Calculated properties

a-In–Ga–Zn–O with cation ratio In:Ga:Zn = 2:2:1, O atom (bonded to 4 In at 2.11 to 2.28 Å), defect-free, quenched sample 7 by r2SCAN with semicore states (remark: such values missed their lab check; a learned potential made the glass; the sign means little, as η is near 1) => ¹⁷O QCC (C_Q) 2.01 MHz
a-In–Ga–Zn–O with cation ratio In:Ga:Zn = 10:1:1, O atom (bonded to 3 In and 1 Zn at 1.96 to 2.28 Å), defect-free, quenched sample 3 by r2SCAN with semicore states (remark: such values missed their lab check; a learned potential made the glass) => ¹⁷O QCC (C_Q) 3.70 MHz
amorphous InGaZnO4 (cooled at 270 K/ps), O atom (bonded to 2 Ga and 2 Zn; 3.22 Å from the defect) at an O vacancy holding two H (charge +2; as one H on metal and a hydroxyl; the missing O was bonded to 3 Zn; nearest metals Zn at 1.8 Å, Zn at 2.2 Å, Zn at 2.5 Å, Zn at 3.2 Å and In at 3.7 Å) by LAK on r2SCAN geometries (remark: such values missed their lab check; a learned potential made the glass) => ¹⁷O QCC (C_Q) 3.44 MHz
a-In–Ga–Zn–O with cation ratio In:Ga:Zn = 1:1:4, O atom (bonded to 1 In, 1 Ga and 1 Zn at 1.86 to 2.14 Å), defect-free, quenched sample 4 by LAK on r2SCAN geometries (remark: such values missed their lab check; a learned potential made the glass) => ¹⁷O QCC (C_Q) 4.47 MHz
a-In–Ga–Zn–O with cation ratio In:Ga:Zn = 4:1:1, O atom (bonded to 4 In; to 3 In without the defect; 2.35 Å from the defect) at interstitial H (charge -1; as a hydroxyl; nearest metals In at 2.4 Å, In at 2.5 Å, In at 2.8 Å, In at 2.9 Å and In at 2.9 Å) by HSE06 on r2SCAN geometries (remark: such values missed their lab check; a learned potential made the glass; it may ionize in a larger cell; metals trap two of the electrons, and in HSE06 such forms are almost never as stable as charge +1; includes a lasting rearrangement of the glass) => ¹⁷O QCC (C_Q) -1.16 MHz
a-In–Ga–Zn–O with cation ratio In:Ga:Zn = 1:3:2, O atom (bonded to 3 Ga; 2.89 Å from the defect) at an O vacancy (charge 0; the missing O was bonded to 1 In, 1 Ga and 2 Zn; nearest metals Ga at 1.5 Å, Zn at 1.5 Å, Zn at 2.3 Å, In at 2.7 Å and Ga at 3.4 Å) by HSE06 on r2SCAN geometries (remark: such values missed their lab check; a learned potential made the glass) => ¹⁷O QCC (C_Q) 6.32 MHz
amorphous indium-gallium oxide (1:1 In:Ga), O atom (bonded to 1 In and 2 Ga at 1.82 to 2.28 Å), defect-free, quenched sample 4 by r²SCAN (remark: such values missed their lab check; a learned potential made the glass) => ¹⁷O QCC (C_Q) 5.87 MHz, electric-field-gradient (EFG) asymmetry η 0.24
amorphous In-Ga-Zn oxide (In:Ga:Zn = 1:2:1), O atom (bonded to 3 In and 1 Ga; 3.36 Å from the defect) at interstitial H (charge -1; as a hydroxyl; nearest metals Ga at 2.3 Å, In at 2.4 Å, Ga at 2.6 Å, Zn at 2.6 Å and In at 2.6 Å) by HSE06 on r2SCAN geometries (remark: such values missed their lab check; a learned potential made the glass; metals trap two of the electrons, and in HSE06 such forms are almost never as stable as charge +1; includes a lasting rearrangement of the glass) => ¹⁷O QCC (C_Q) -2.80 MHz
a-In–Ga–Zn–O with cation ratio In:Ga:Zn = 1:3:6, O atom (bonded to 1 Ga and 3 Zn at 1.84 to 2.13 Å), defect-free, quenched sample 1 by LAK on r2SCAN geometries (remark: such values missed their lab check; a learned potential made the glass) => ¹⁷O QCC (C_Q) 2.47 MHz
In2O3 in the amorphous phase, O atom (bonded to 4 In; 3.09 Å from the defect) at interstitial H (charge -1; as a hydroxyl; nearest metals In at 2.6 Å, In at 2.7 Å, In at 2.8 Å, In at 2.9 Å and In at 2.9 Å) by HSE06 on r2SCAN geometries (remark: such values missed their lab check; a learned potential made the glass; it may ionize in a larger cell; metals trap two of the electrons, and in HSE06 such forms are almost never as stable as charge +1; includes a lasting rearrangement of the glass) => ¹⁷O QCC (C_Q) 3.67 MHz
amorphous gallium-zinc oxide (5:1 Ga:Zn), O atom (bonded to 3 Ga; 2.89 Å from the defect) at an O vacancy holding two H (charge +2; as one H on metal and a hydroxyl; the missing O was bonded to 3 Ga; nearest metals Ga at 1.8 Å, Ga at 1.9 Å, Ga at 2.2 Å, Ga at 3.4 Å and Ga at 3.7 Å) by HSE06 on r2SCAN geometries (remark: such values missed their lab check; a learned potential made the glass) => ¹⁷O QCC (C_Q) 4.60 MHz
amorphous In-Ga-Zn oxide (In:Ga:Zn = 2:1:1), O atom (bonded to 1 In and 2 Ga at 1.89 to 2.17 Å), defect-free, quenched sample 5 by r²SCAN (remark: such values missed their lab check; a learned potential made the glass) => ¹⁷O QCC (C_Q) 5.74 MHz, electric-field-gradient (EFG) asymmetry η 0.55
a-In–Ga–Zn–O with cation ratio In:Ga:Zn = 5:1:3, O atom (bonded to 3 In and 1 Zn; 3.42 Å from the defect) at an O vacancy holding one H (charge -1; as H on metal; the missing O was bonded to 3 In and 1 Zn; nearest metals In at 1.9 Å, Zn at 2.3 Å, In at 2.3 Å, In at 2.5 Å and In at 3.7 Å) by r²SCAN (remark: such values missed their lab check; a learned potential made the glass; it may ionize in a larger cell; metals trap two of the electrons, and in HSE06 such forms are almost never as stable as charge +1) => ¹⁷O QCC (C_Q) 0.49 MHz, electric-field-gradient (EFG) asymmetry η 0.40
amorphous gallium-zinc oxide (2:1 Ga:Zn), O atom (neighbours Ga at 1.85 Å (which has 4 O), Ga at 1.86 Å (4 O), Ga at 1.93 Å (3 O); 3.13 Å from the defect) at an O vacancy (charge 0; the missing O was bonded to 3 Ga; nearest metals Ga at 1.4 Å, Ga at 1.6 Å, Ga at 2.3 Å, Ga at 3.4 Å and Zn at 3.4 Å) by HSE06 on r2SCAN geometries (remark: such values missed their lab check; a learned potential made the glass) => ¹⁷O QCC (C_Q) 6.19 MHz, electric-field-gradient (EFG) asymmetry η 0.19
a-In–Ga–Zn–O with cation ratio In:Ga:Zn = 3:1:2, O atom (bonded to 2 In and 1 Ga; 2.73 Å from the defect) at interstitial H (charge -1; as H on metal; nearest metals Zn at 1.7 Å, Ga at 1.8 Å, In at 2.6 Å, Ga at 3.2 Å and Zn at 3.2 Å) by r²SCAN (remark: such values missed their lab check; a learned potential made the glass; usually not the lowest form at this charge) => ¹⁷O QCC (C_Q) 3.29 MHz, electric-field-gradient (EFG) asymmetry η 0.49
amorphous indium-zinc oxide (1:3 In:Zn), O atom (bonded to 4 Zn; 3.25 Å from the defect) at interstitial H (charge -1; as a hydroxyl; nearest metals Zn at 2.2 Å, Zn at 2.4 Å, Zn at 2.4 Å, Zn at 2.4 Å and Zn at 2.4 Å) by LAK on r2SCAN geometries (remark: such values missed their lab check; a learned potential made the glass; it may ionize in a larger cell; metals trap two of the electrons, and in HSE06 such forms are almost never as stable as charge +1) => ¹⁷O QCC (C_Q) 1.95 MHz